Computed values

- a shorted capacitor of polar (Pca21) Hf0.5Zr0.5O2 (001) between O-ended IrO2(100) electrodes, 8 cation planes thick, ordered alloy, rutile IrO2 strained to fit the film, abrupt single-domain model, polarization counted from cubic fluorite, polarized from bottom to top, with one O vacancy in the outermost layer at the bottom interface, one per 79 Å², neutral cell, planes counted from the interface that the polarization points away from: r2SCAN+rVV10 (remark: not checked against measurements; the film became distorted at an interface) density of states at the Fermi level in cation plane 1 0.050 per eV per cation, density of states at the Fermi level in cation plane 2 0.0019 per eV per cation, density of states at the Fermi level in cation plane 3 0.00020 per eV per cation, density of states at the Fermi level in cation plane 4 1.6e-05 per eV per cation, density of states at the Fermi level in cation plane 5 1.4e-05 per eV per cation, density of states at the Fermi level in cation plane 6 0.00016 per eV per cation
- capacitor stack at 0 V (film: wurtzite GaN (0001), both electrodes: Mo-terminated MoN (0001)), 8 cation planes thick, NiAs-type MoN strained to fit the film, single domain, planes counted from the interface that the polarization points away from: r2SCAN+rVV10 (remark: not checked against measurements; an interface reacted) density of states at the Fermi level in cation plane 1 0.054 per eV per cation, density of states at the Fermi level in cation plane 2 0.0048 per eV per cation, density of states at the Fermi level in cation plane 3 0.00079 per eV per cation, density of states at the Fermi level in cation plane 4 0.00015 per eV per cation, density of states at the Fermi level in cation plane 5 0.00028 per eV per cation, density of states at the Fermi level in cation plane 6 0.0017 per eV per cation
- ferroelectric Pca2_1 HfO2(001) film sandwiched between Pt(111) electrodes under short-circuit conditions, 8 cation planes thick, fcc Pt strained to fit the film, abrupt single-domain model, polarization counted from cubic fluorite, planes counted from the interface that the polarization points away from: r2SCAN+rVV10 (remark: not checked against measurements; the electrode is strained by up to 6.2%; an electrode reconstructed) density of states at the Fermi level in cation plane 1 0.047 per eV per cation, density of states at the Fermi level in cation plane 2 0.0030 per eV per cation, density of states at the Fermi level in cation plane 3 0.00023 per eV per cation, density of states at the Fermi level in cation plane 4 1.9e-05 per eV per cation, density of states at the Fermi level in cation plane 5 3.5e-05 per eV per cation, density of states at the Fermi level in cation plane 6 0.00039 per eV per cation
- shorted MIM structure with TiN(001) plates and a (001)-oriented P4mm PbTiO3 insulator, 16 cation planes thick, ending in TiO2 below and PbO above, rock-salt TiN strained to fit the film, abrupt single-domain model, polarized toward the top interface, planes counted from the interface that the polarization points away from: r2SCAN+rVV10 (remark: not checked against measurements; the electrode is strained by up to 8.1%) density of states at the Fermi level in cation plane 1 0.41 per eV per cation, density of states at the Fermi level in cation plane 2 0.0041 per eV per cation, density of states at the Fermi level in cation plane 3 0.26 per eV per cation, density of states at the Fermi level in cation plane 4 0.0023 per eV per cation, density of states at the Fermi level in cation plane 5 0.19 per eV per cation, density of states at the Fermi level in cation plane 6 0.0021 per eV per cation
- a shorted capacitor of wurtzite AlN (0001) between Re(0001) electrodes, 8 cation planes thick, hcp Re strained to fit the film, abrupt single-domain model, planes counted from the interface that the polarization points away from: r2SCAN+rVV10 (remark: not checked against measurements) density of states at the Fermi level in cation plane 1 0.0063 per eV per cation, density of states at the Fermi level in cation plane 2 0.00049 per eV per cation, density of states at the Fermi level in cation plane 3 5.7e-05 per eV per cation, density of states at the Fermi level in cation plane 4 9e-06 per eV per cation, density of states at the Fermi level in cation plane 5 4.3e-05 per eV per cation, density of states at the Fermi level in cation plane 6 0.00023 per eV per cation
- w-AlN(0001) parallel-plate capacitor (VN(110) plates, shorted, V = 0), tFE = 8 cation layers, B1-VN strained to the FE lattice, abrupt monodomain model, layer 1 at the interface P points away from: r2SCAN+rVV10 (remark: not checked against measurements; the electrode is strained by up to 7.3%; an electrode reconstructed) density of states at the Fermi level in cation plane 1 0.0051 per eV per cation, density of states at the Fermi level in cation plane 2 0.00045 per eV per cation, density of states at the Fermi level in cation plane 3 5.8e-05 per eV per cation, density of states at the Fermi level in cation plane 4 7.3e-06 per eV per cation, density of states at the Fermi level in cation plane 5 2e-05 per eV per cation, density of states at the Fermi level in cation plane 6 0.00017 per eV per cation
- ferroelectric Pca2_1 Hf0.5Zr0.5O2(001) film sandwiched between W(110) electrodes under short-circuit conditions, 8 cation planes thick, ordered alloy, bcc W strained to fit the film, abrupt single-domain model, polarization counted from cubic fluorite, with 1/2 O removed for each outermost cation at its top interface, polarized toward the top interface, planes counted from the interface that the polarization points away from: r2SCAN+rVV10 (remark: not checked against measurements) density of states at the Fermi level in cation plane 1 0.11 per eV per cation, density of states at the Fermi level in cation plane 2 0.0066 per eV per cation, density of states at the Fermi level in cation plane 3 0.00037 per eV per cation, density of states at the Fermi level in cation plane 4 4.5e-05 per eV per cation, density of states at the Fermi level in cation plane 5 0.00017 per eV per cation, density of states at the Fermi level in cation plane 6 0.0026 per eV per cation
- a shorted capacitor of polar (Pca21) Hf0.5Zr0.5O2 (111) between Ru(0001) electrodes, 6 cation planes thick, ordered alloy, hcp Ru strained to fit the film, abrupt single-domain model, polarization counted from cubic fluorite, polarized from bottom to top, with one O vacancy just above cation plane 4 from the bottom (by its place in the cubic fluorite), on a site that is fourfold in the bulk, one per 45 Å², neutral cell, planes counted from the interface that the polarization points away from: r2SCAN+rVV10 (remark: not checked against measurements) density of states at the Fermi level in cation plane 1 0.092 per eV per cation, density of states at the Fermi level in cation plane 2 0.0061 per eV per cation, density of states at the Fermi level in cation plane 3 0.023 per eV per cation, density of states at the Fermi level in cation plane 4 0.29 per eV per cation, density of states at the Fermi level in cation plane 5 0.11 per eV per cation, density of states at the Fermi level in cation plane 6 0.13 per eV per cation
- a shorted capacitor of wurtzite AlN (0001) between Ir(001) electrodes, 8 cation planes thick, fcc Ir strained to fit the film, abrupt single-domain model, planes counted from the interface that the polarization points away from: r2SCAN+rVV10 (remark: not checked against measurements) density of states at the Fermi level in cation plane 1 0.013 per eV per cation, density of states at the Fermi level in cation plane 2 0.00098 per eV per cation, density of states at the Fermi level in cation plane 3 0.00010 per eV per cation, density of states at the Fermi level in cation plane 4 2.8e-05 per eV per cation, density of states at the Fermi level in cation plane 5 0.00010 per eV per cation, density of states at the Fermi level in cation plane 6 0.00057 per eV per cation
- Al(111)/wz-AlN(0001)/Al(111) heterostructure under short-circuit conditions, single-domain slab with 6 cation planes, fcc aluminum strained to fit it, atomically abrupt interfaces, plane 1 at the tail end of the polarization vector: r2SCAN+rVV10 (remark: not checked against measurements; an electrode reconstructed) density of states at the Fermi level in cation plane 1 0.0036 per eV per cation, density of states at the Fermi level in cation plane 2 0.00036 per eV per cation, density of states at the Fermi level in cation plane 3 7.5e-05 per eV per cation, density of states at the Fermi level in cation plane 4 0.00035 per eV per cation, density of states at the Fermi level in cation plane 5 0.0043 per eV per cation, density of states at the Fermi level in cation plane 6 0.032 per eV per cation